Calculated properties

Task: estimate the DFT (PBEsol) result for a single Zr adatom at a close-packed step of Mo(110) (remark: the same calculation in r2SCAN+rVV10 missed its lab check on metal adatoms).
Answer: adsorption energy at the step's foot, from the free atom (negative if bound) -7.680 eV

Q: What does r2SCAN+rVV10 give for a single Mg adatom at a close-packed step of Cu(100) (remark: this method missed its lab check on metal adatoms)?
A: The adsorption energy at the step's foot, from the free atom (negative if bound) is -2.531 eV.

Q: What does RPBE give for a single Mo adatom at a close-packed step of Pd(100) (remark: the same calculation in r2SCAN+rVV10 missed its lab check on metal adatoms; the adatom is metastable, as it's lower once it enters or rearranges the surface; the slab's magnetism may be an artefact)?
A: The adsorption energy at the step's foot, from the free atom (negative if bound) is -4.634 eV.

Q: What does r2SCAN+rVV10 give for a single Cu atom adsorbed at an A-type, square-microfaceted step of Ag(111) (remark: this method missed its lab check on metal adatoms)?
A: The adsorption energy at the step's foot, from the free atom (negative if bound) is -3.392 eV.

Q: What does DFT (PBEsol) give for an isolated Fe atom adsorbed at the B-type ledge of Pt(111) (triangular microfacet geometry) (remark: the same calculation in r2SCAN+rVV10 missed its lab check on metal adatoms)?
A: The adsorption energy at the step's foot, from the free atom (negative if bound) is -5.606 eV.

Q: What does DFT (PBEsol) give for a single Sn atom adsorbed at an A-type, square-microfaceted step of Rh(111) (remark: the same calculation in r2SCAN+rVV10 missed its lab check on metal adatoms)?
A: The adsorption energy at the step's foot, from the free atom (negative if bound) is -6.101 eV.

Task: estimate the RPBE result for an isolated Zr atom adsorbed at the B-type ledge of Ru(0001) (triangular microfacet geometry) (remark: the same calculation in r2SCAN+rVV10 missed its lab check on metal adatoms).
Answer: adsorption energy at the step's foot, from the free atom (negative if bound) -6.975 eV

Task: estimate the r2SCAN+rVV10 result for a single Pd adatom at a close-packed step of V(110) (remark: this method missed its lab check on metal adatoms).
Answer: adsorption energy at the step's foot, from the free atom (negative if bound) -5.498 eV